First-principles data

Task: estimate the rev-vdW-DF2 result for O elimination from cyclo[CH(O)CHCHCHCHCH]* to give C6H6* and O* on the (110) facet of Mo (remark: this method missed its lab check).
Answer: activation barrier relative to the adsorbed reactant 0.19 eV

Task: estimate the r2SCAN+rVV10//rev-vdW-DF2 result for the elementary step (CH3)3CNH2* → CH3C(CH2)(CH3)NH2* + H* on EtCp-covered Ru(0001) (1.9 EtCp nm⁻²) (surface cell area 1.59 nm²) (remark: the same calculation in rev-vdW-DF2 missed its lab check on clean surfaces' barriers).
Answer: activation barrier relative to the adsorbed reactant 0.69 eV